Computed values

DSH gives a Cr dopant on an In site (site 1 of 2) in bixbyite In$_{2}$O$_{3}$ (1 in 16) a calculated energy gap between occupied and unoccupied states of 3.744 eV, a cell spin magnetic moment of 3 μ_B and a largest local spin magnetic moment μ$_{spin}$ of 2.729 μ_B. HSE06+D3(BJ) predicts that N substituting for O (site 3 of 3) in V2O5 (P21/c) (10% N) has a calculated energy gap between occupied and unoccupied states of 1.929 eV, a cell spin magnetic moment of 1 μ_B and a largest local spin magnetic moment μ$_{spin}$ of 0.580 μ_B. AM05 gives Si$_{2}$GeSn (Pmm2, No. 25) (under +1.5% of biaxial strain in the (001) plane ({001} on the underlying tetragonal axes)) a calculated energy gap between occupied and unoccupied states of 0.018 eV. rSCAN predicts that a neutral P-on-B antisite (site 1 of 4) in B4P3As (P3m1) (32-atom cell) has a calculated energy gap between occupied and unoccupied states of 0.000 eV. TM predicts that a neutral Tl antisite on the Mo site (5-fold site) in TlMo$_{2}$O$_{2}$Cl$_{7}$ (P$\bar{1}$, No. 2) (24-atom cell) has a calculated energy gap between occupied and unoccupied states of 0.070 eV. PBEsol predicts that a neutral S vacancy (site 2 of 2) in K$_{2}$Mn$_{3}$S$_{4}$ (P2/c, No. 13) (36-atom cell) (remark: not the ground state) has a calculated energy gap between occupied and unoccupied states of 0.000 eV. PBEsol gives a neutral Te antisite on the Hg site (site 3 of 5) in CdHg$_{5}$Se$_{2}$Te$_{4}$ (Cm, No. 8) (36-atom cell) a calculated energy gap between occupied and unoccupied states of 0.000 eV. r²SCAN gives a C dopant on a N site (site 7 of 7) in Ga$_{4}$Al$_{3}$N$_{7}$ (R3m, No. 160) (4.76% C) a calculated energy gap between occupied and unoccupied states of 0.000 eV.